formula; symmetry; theory; result
ZnLa2SiO6; R-3; r²SCAN; calculated bandgap energy 4.64 eV
La4SeO; Cm; r²SCAN; "mean interatomic distance between oxygen and its 6 nearest neighbouring atoms 2.610 angstrom; mean interatomic distance between selenium and its 6 nearest neighbouring atoms 2.986 angstrom"